First-principles data

Task: estimate the LDA on r2SCAN+rVV10 geometries result for a freestanding ZrO2 membrane with (100) faces and 6 cation layers, derived from the polar oIII polymorph (Pca2_1) (polar axis c, with 3 H2O taken up on each face per 26 Å² cell) (remark: the same calculation in r2SCAN+rVV10 missed its lab check).
Answer: surface energy σ (mean of both faces, relative to the crystal and free H2O at 0 K) -1.04 J m-2 and E_ads per H2O on the clean slab (negative if exothermic) -1.486 eV

Q: What does r2SCAN on r2SCAN+rVV10 geometries give for an isolated slab with 5 metal-atom layers built from bulk P21/c Hf0.5Zr0.5O2 in the (111) orientation (Hf and Zr in alternate planes, with 4 HF taken up on each face per 49 Å² cell) (remark: not checked against measurements)?
A: The surface energy σ (mean of both faces, relative to the crystal and free HF at 0 K) is -0.91 J m-2, the relative energy ΔE taking the bulk m-phase (P21/c) and isolated HF at 0 K as zero is -278.6 meV per cation and the E_ads per HF on the clean slab (negative if exothermic) is -1.775 eV.